Calculated properties

Formula; System; Functional; Remark; Electronic energy of the doublet relative to the quartet [eV]
gaseous Os(OH)4⁻; quartet, anion of: tetrahydroxoosmium; B2GP-PLYP-D3(BJ)//ωB97X-D3(BJ); the doublet is spin-contaminated, so the true gap may differ much; 0.58
gaseous TaBr⁺; quartet, cation of: tantalum monobromide; B2GP-PLYP-D3(BJ)//ωB97X-D3(BJ); the doublet is spin-contaminated, so the true gap may differ much; 0.31
gaseous NbOBr⁻; quartet, anion of: bromooxoniobium; r2SCAN-D4//ωB97X-D3(BJ); the doublet is spin-contaminated, so the true gap may differ much; 0.37
gaseous MoCl3(PMe3); name: trichloro(trimethylphosphine)molybdenum; ωB97M-V//ωB97X-D3(BJ); a ground state's spin is unsure; 0.04
gaseous PdOCl; name: chlorooxopalladium; ωB97M-V//ωB97X-D3(BJ); the doublet is spin-contaminated, so the true gap may differ much; 0.34
gaseous RuH2⁺; quartet, rearranged, cation of: ruthenium dihydride; B2GP-PLYP-D3(BJ)//ωB97X-D3(BJ); the doublet is spin-contaminated, so the true gap may differ much; 0.64
gaseous CoMe2; name: dimethylcobalt; r2SCAN-D4//ωB97X-D3(BJ); -; 0.23
gaseous Ta(NH2)⁺; quartet, cation of: amidotantalum; PBE0-D3(BJ)//ωB97X-D3(BJ); "the doublet is spin-contaminated, so the true gap may differ much; a ground state's spin is unsure"; 0.31
gaseous Mo(O)HCl⁺; quartet, rearranged, cation of: chlorohydridooxomolybdenum; r2SCAN-D4//ωB97X-D3(BJ); -; 0.30
gaseous CoI⁻; quartet, anion of: cobalt monoiodide; ωB97M-V//ωB97X-D3(BJ); "the doublet is spin-contaminated, so the true gap may differ much; a ground state's spin is unsure"; 0.27
gaseous MoF4⁻; quartet, anion of: molybdenum tetrafluoride; r2SCAN-D4//ωB97X-D3(BJ); the doublet is spin-contaminated, so the true gap may differ much; 0.37
gaseous ReO(OMe)⁺; quartet, cation of: methoxooxorhenium; r2SCAN-D4//ωB97X-D3(BJ); the doublet is spin-contaminated, so the true gap may differ much; 0.45